DFT results

Compound	System	Functional	Remark	Result
single gas-phase pair of neutral Na and Cu atoms	lowest electronic state found, head-on collision, by centre-of-mass energy	scalar-relativistic r2SCAN	not checked against measurements	closest-approach distance at 1 eV 1.709 angstrom; closest-approach distance at 3 eV 1.562 angstrom; closest-approach distance at 10 eV 1.326 angstrom; closest-approach distance at 30 eV 1.098 angstrom; closest-approach distance at 100 eV 0.859 angstrom; closest-approach distance at 300 eV 0.634 angstrom
single gas-phase pair of neutral Nb and Bi atoms	lowest electronic state found, head-on collision, by centre-of-mass energy	scalar-relativistic ωB97M-V	not checked against measurements	closest-approach distance at 300 eV 1.000 angstrom; closest-approach distance at 1000 eV 0.747 angstrom; closest-approach distance at 3000 eV 0.544 angstrom
single gas-phase pair of neutral Cd and Hf atoms	lowest electronic state found, head-on collision, by centre-of-mass energy	scalar-relativistic CCSD(T)	not checked against measurements; lacks spin-orbit coupling, which matters here	closest-approach distance at 1 eV 2.352 angstrom; closest-approach distance at 3 eV 2.122 angstrom; closest-approach distance at 10 eV 1.818 angstrom; closest-approach distance at 30 eV 1.515 angstrom; closest-approach distance at 100 eV 1.212 angstrom
an isolated pair of neutral Ti and Cu atoms	lowest electronic state found, head-on collision, by centre-of-mass energy	scalar-relativistic Hartree-Fock	not checked against measurements	closest-approach distance at 3 eV 1.872 angstrom; closest-approach distance at 10 eV 1.515 angstrom; closest-approach distance at 30 eV 1.217 angstrom; closest-approach distance at 100 eV 0.940 angstrom; closest-approach distance at 300 eV 0.712 angstrom; closest-approach distance at 1000 eV 0.516 angstrom
an isolated pair of neutral Be and Re atoms	lowest electronic state found, head-on collision, by centre-of-mass energy	scalar-relativistic MP2	not checked against measurements	closest-approach distance at 300 eV 0.580 angstrom; closest-approach distance at 1000 eV 0.3876 angstrom; closest-approach distance at 3000 eV 0.2481 angstrom
single gas-phase pair of neutral Ni and Sn atoms	lowest electronic state found, head-on collision, by centre-of-mass energy	scalar-relativistic MP2	not checked against measurements	closest-approach distance at 30 eV 1.339 angstrom; closest-approach distance at 100 eV 1.096 angstrom; closest-approach distance at 300 eV 0.859 angstrom
single gas-phase pair of neutral B and N atoms	lowest electronic state found, head-on collision, by centre-of-mass energy	scalar-relativistic CCSD(T)	not checked against measurements	closest-approach distance at 1 eV 0.988 angstrom; closest-approach distance at 3 eV 0.950 angstrom; closest-approach distance at 10 eV 0.861 angstrom; closest-approach distance at 30 eV 0.727 angstrom; closest-approach distance at 100 eV 0.522 angstrom; closest-approach distance at 300 eV 0.3313 angstrom
an isolated pair of neutral Si and Rh atoms	lowest electronic state found, head-on collision, by centre-of-mass energy	scalar-relativistic MP2	not checked against measurements	closest-approach distance at 1 eV 1.536 angstrom; closest-approach distance at 3 eV 1.491 angstrom; closest-approach distance at 10 eV 1.380 angstrom; closest-approach distance at 30 eV 1.214 angstrom; closest-approach distance at 100 eV 0.991 angstrom; closest-approach distance at 300 eV 0.764 angstrom
an isolated pair of neutral Mn and Bi atoms	lowest electronic state found, head-on collision, by centre-of-mass energy	scalar-relativistic MP2	not checked against measurements	closest-approach distance at 1000 eV 0.662 angstrom; closest-approach distance at 3000 eV 0.4802 angstrom
single gas-phase pair of neutral B and O atoms	lowest electronic state found, head-on collision, by centre-of-mass energy	scalar-relativistic ωB97M-V	not checked against measurements	closest-approach distance at 1000 eV 0.1995 angstrom; closest-approach distance at 3000 eV 0.1054 angstrom
single gas-phase pair of neutral Se and Y atoms	lowest electronic state found, head-on collision, by centre-of-mass energy	scalar-relativistic LDA	not checked against measurements	closest-approach distance at 1000 eV 0.620 angstrom; closest-approach distance at 3000 eV 0.4403 angstrom
single gas-phase pair of neutral F and Rh atoms	lowest electronic state found, head-on collision, by centre-of-mass energy	scalar-relativistic ωB97M-V	not checked against measurements	closest-approach distance at 1 eV 1.435 angstrom; closest-approach distance at 3 eV 1.383 angstrom; closest-approach distance at 10 eV 1.264 angstrom; closest-approach distance at 30 eV 1.093 angstrom; closest-approach distance at 100 eV 0.864 angstrom; closest-approach distance at 300 eV 0.661 angstrom
single gas-phase pair of neutral S and Sb atoms	lowest electronic state found, head-on collision, by centre-of-mass energy	scalar-relativistic PBE0	not checked against measurements	closest-approach distance at 1000 eV 0.576 angstrom; closest-approach distance at 3000 eV 0.388 angstrom
an isolated pair of neutral Mg and Re atoms	lowest electronic state found, head-on collision, by centre-of-mass energy	scalar-relativistic LDA	not checked against measurements	closest-approach distance at 300 eV 0.766 angstrom; closest-approach distance at 1000 eV 0.542 angstrom; closest-approach distance at 3000 eV 0.375 angstrom
an isolated pair of neutral Be and Ar atoms	lowest electronic state found, head-on collision, by centre-of-mass energy	scalar-relativistic Hartree-Fock	not checked against measurements	closest-approach distance at 1 eV 2.300 angstrom; closest-approach distance at 3 eV 1.686 angstrom; closest-approach distance at 10 eV 1.282 angstrom; closest-approach distance at 30 eV 1.005 angstrom; closest-approach distance at 100 eV 0.700 angstrom; closest-approach distance at 300 eV 0.4533 angstrom
single gas-phase pair of neutral N and As atoms	lowest electronic state found, head-on collision, by centre-of-mass energy	scalar-relativistic r2SCAN	not checked against measurements	closest-approach distance at 1000 eV 0.3884 angstrom; closest-approach distance at 3000 eV 0.2432 angstrom
single gas-phase pair of neutral Ti and Ir atoms	lowest electronic state found, head-on collision, by centre-of-mass energy	scalar-relativistic LDA	not checked against measurements	closest-approach distance at 300 eV 0.843 angstrom; closest-approach distance at 1000 eV 0.631 angstrom; closest-approach distance at 3000 eV 0.4514 angstrom
single gas-phase pair of neutral Si and Pb atoms	lowest electronic state found, head-on collision, by centre-of-mass energy	scalar-relativistic PBE0	not checked against measurements	closest-approach distance at 300 eV 0.835 angstrom; closest-approach distance at 1000 eV 0.591 angstrom; closest-approach distance at 3000 eV 0.4113 angstrom
single gas-phase pair of neutral Ne and Ru atoms	lowest electronic state found, head-on collision, by centre-of-mass energy	scalar-relativistic Hartree-Fock	not checked against measurements	closest-approach distance at 1 eV 2.131 angstrom; closest-approach distance at 3 eV 1.804 angstrom; closest-approach distance at 10 eV 1.492 angstrom; closest-approach distance at 30 eV 1.212 angstrom; closest-approach distance at 100 eV 0.921 angstrom; closest-approach distance at 300 eV 0.683 angstrom
an isolated pair of neutral Si and Au atoms	lowest electronic state found, head-on collision, by centre-of-mass energy	scalar-relativistic r2SCAN	not checked against measurements	closest-approach distance at 1 eV 1.705 angstrom; closest-approach distance at 3 eV 1.639 angstrom; closest-approach distance at 10 eV 1.493 angstrom; closest-approach distance at 30 eV 1.297 angstrom; closest-approach distance at 100 eV 1.048 angstrom; closest-approach distance at 300 eV 0.817 angstrom
single gas-phase pair of neutral Ca and Br atoms	lowest electronic state found, head-on collision, by centre-of-mass energy	scalar-relativistic ωB97M-V	not checked against measurements	closest-approach distance at 1 eV 1.914 angstrom; closest-approach distance at 3 eV 1.831 angstrom; closest-approach distance at 10 eV 1.644 angstrom; closest-approach distance at 30 eV 1.386 angstrom; closest-approach distance at 100 eV 1.063 angstrom; closest-approach distance at 300 eV 0.794 angstrom
single gas-phase pair of neutral Ca and Bi atoms	lowest electronic state found, head-on collision, by centre-of-mass energy	scalar-relativistic MP2	not checked against measurements; lacks spin-orbit coupling, which matters here	closest-approach distance at 3 eV 2.141 angstrom; closest-approach distance at 10 eV 1.825 angstrom; closest-approach distance at 30 eV 1.519 angstrom; closest-approach distance at 100 eV 1.190 angstrom
single gas-phase pair of neutral K and In atoms	lowest electronic state found, head-on collision, by centre-of-mass energy	scalar-relativistic ωB97M-V	not checked against measurements	closest-approach distance at 1 eV 2.407 angstrom; closest-approach distance at 3 eV 2.116 angstrom; closest-approach distance at 10 eV 1.756 angstrom; closest-approach distance at 30 eV 1.436 angstrom; closest-approach distance at 100 eV 1.102 angstrom; closest-approach distance at 300 eV 0.832 angstrom
single gas-phase pair of neutral Fe and La atoms	lowest electronic state found, head-on collision, by centre-of-mass energy	scalar-relativistic LDA	not checked against measurements	closest-approach distance at 1000 eV 0.621 angstrom; closest-approach distance at 3000 eV 0.4479 angstrom